interstitial Co in amorphous Ta₃N₅, charge state q = +1, electron chemical potential at midgap, average over the cells' most stable sites
functional: r²SCAN+rVV10 on r²SCAN geometries
remark: not checked against measurements; a learned potential made the glass; the glass settled further in some cells
E_sol (ref. bulk Co): -0.74 eV
solution energy referenced to the isolated Co atom: -5.63 eV

molybdenum disilicide (I4/mmm), Co on the Si site, chemical potentials bounded by the elemental phases or spontaneous vacancy formation, competing compounds not considered
functional: r2SCAN
remark: not checked against measurements; may not be converged with the cell's size
solution energy of Co under Mo-rich conditions, relative to bulk Co: 1.25 eV
solution energy of Co under Si-rich conditions, relative to bulk Co: 1.96 eV

Ta2N (P-31m), P trapped at a vacancy of Ta, P next to 5 Ta and 1 N, host N displaced off the lattice sites, including the vacancy's formation, P taken from P2 gas, removed Ta referred to the pure element
functional: RPBE on rescaled r²SCAN geometries
remark: not checked against measurements
dissolution energy neglecting zero-point vibrations: 1.60 eV
heat of solution with the ZPE correction calculated in r2SCAN: 1.65 eV

rhodium aluminide (Pm3̄m), Os on the Al site, chemical potentials bounded by the elemental phases or spontaneous vacancy formation, competing compounds not considered
functional: PBEsol on r²SCAN geometries
remark: not checked against measurements
solution energy of Os under Rh-rich conditions, relative to bulk Os: 2.43 eV
solution energy of Os under Al-rich conditions, relative to bulk Os: 4.37 eV

Mo₃Al (Pm3̄n), Ti on the Al site
functional: r2SCAN
remark: not checked against measurements
heat of solution of titanium (references: bulk Ti and bulk Al): 0.91 eV

palladium silicide (P6̄2m), Co on the Pd site, most stable of the symmetry-inequivalent sites
functional: optB86b-vdW on r²SCAN geometries
remark: not checked against measurements
heat of solution of cobalt (references: bulk Co and bulk Pd): 0.68 eV

molybdenum mononitride (Pnma), P bound to the N vacancy, P adjacent to 6 Mo and 6 N, including the cost of creating the vacancy, PH₃ as P source with H₂ as by-product, elemental reservoir for the removed N
functional: RPBE on rescaled r²SCAN geometries
remark: not checked against measurements; the defect's cell may have distorted, which slightly raises its energy
dissolution energy neglecting zero-point vibrations: 1.90 eV
heat of solution with the ZPE correction calculated in r2SCAN: 1.76 eV

Ti₂CN (I4₁/amd), Bi on the C site, alloy with an ordered atomic arrangement
functional: PBEsol on r²SCAN geometries
remark: not checked against measurements
heat of solution of bismuth (references: bulk Bi, diamond-phase carbon): 9.92 eV